Compound	Symmetry	System	experimental value	Method	Isotropic aggregate VS [km/s]	Debye temperature ΘD from the average sound velocity [K]
MnIr2Al4	R-3m, no. 166	-	-	DFT (PBEsol)	2.977	404.4
Sr2Pd2Ag	C2/c	-	-	r2SCAN meta-GGA	1.763	202.9
ordered In0.5Al0.5Sb0.5As0.5	P3m1, no. 156	-	-	r2SCAN meta-GGA	2.478	267.7
Fe6NO	R-3, no. 148	-	-	DFT (PBEsol)	3.371	523.7
Fe5BSi2	I4/mcm, no. 140	-	-	DFT (PBEsol)	4.107	630.5
LaSnSbO6	P-31c, no. 163	-	-	MACE-MPA-0 (machine-learned potential)	2.991	407.4
ordered Cd0.75Hg0.25S0.75Se0.25	Amm2, no. 38	-	-	DFT (PBEsol)	1.697	193.2
europium	P6_3/mmc, no. 194	-	Eu (Im-3m): transverse speed of sound 1.237 km/s (293 K); Eu (bcc, Im-3m): Debye temperature 127 K (0 K)	DFT (PBEsol)	1.356	132.4
BaZn2O3	Immm, no. 71	-	-	DFT (PBEsol)	2.850	402.4
ordered In0.2Al0.8P0.8As0.2	Imm2, no. 44	-	-	r2SCAN meta-GGA	3.794	449.2
Y3CoAg2	P4/mmm, no. 123	-	-	DFT (PBEsol)	2.127	256.3
ordered MgS0.25Se0.5Te0.25	C222, no. 21	ordered C222 structure	-	SevenNet-l3i5 (machine-learned potential)	2.280	252.0
RbHg2ScTe4	I222	-	-	r2SCAN meta-GGA	1.087	105.4
SrScAgTe3	C2/m, no. 12	-	-	DFT (PBEsol)	1.910	207.2
Ti2Ru2CoCuAl2	I-4	-	-	MACE-MPA-0 (machine-learned potential)	3.518	489.3
NbMoCo6	P4/mmm	-	-	DFT (PBEsol)	3.524	519.0